Computed values

| formula | space group | functional | reflectance (450 nm) [%] | reflectance (550 nm) [%] | reflectance (633 nm) [%] | reflectance (650 nm) [%] |
|---|---|---|---|---|---|---|
| cubic SrCu3Rh4O12 (strontium copper rhodium oxide) | Im-3 | r2SCAN+U | 37 | 36 | 33 | 33 |
| hexagonal LaMgTl intermetallic | P-62m | DFT (r2SCAN) | 58 | 63 | 63 | 63 |